First-principles data

At the DFT-r2SCAN level, Mg3Pb5S7Se (R3m) (+0.8% biaxial strain in the (0001) plane) shows a calculated E_g of 0.43 eV. According to DFT-HSE06, a 2D sheet of ScInSe3 has a calculated E_g of 0.73 eV.